According to r2SCAN+U, TiZrAm₂O₆ [#87] has a wavelength of the dip in reflectivity of 400 nm and a reflectivity at the dip wavelength of 13 %.
According to DFT (r2SCAN), CsVMoO6 [P3] has a valence-band hole effective mass within the ab plane of 4.5 m₀ and an effective mass of holes in the c direction of 4.3 m₀.
At the DFT (r2SCAN) level, Ca2MgS3 [P-3m1] shows a C11 of 120 GPa, a C12 of 39.1 GPa, a C13 of 39.0 GPa, a C33 of 124 GPa, a C44 of 47.7 GPa and a C14 of 2.3 GPa.
According to hybrid DFT (HSE06), C₁₁H₂₄BrNO₂ [#2] has a calculated bandgap of 5.8 eV.
According to r2SCAN+rVV10, TlOsHCl6 [Cm] has a minimum hydrogen–chlorine bond distance d_min of 1.44 Å, a minimum osmium–chlorine bond distance d_min of 2.32 Å and a minimum thallium–chlorine bond distance d_min of 3.20 Å.
At the DFT (r2SCAN) level, Ag2MnSnS4 [I-42m] shows a cell volume per atom of 24 Å³/atom.
At the DFT (r2SCAN) level, Mg3Hf2NbN6 [C2/m] shows a CIE 1976 lightness of 52, a CIELAB a* of 1, a CIELAB b* (+ yellow, − blue) of -15 and a C* value in CIELAB color space of 15.
At the DFT (r2SCAN) level, MnLaGe₂ [#63] shows an unsigned quadrupole coupling constant (QCC) of Mn of 3.09 MHz and a highest NQR transition frequency for Mn of 0.925 MHz.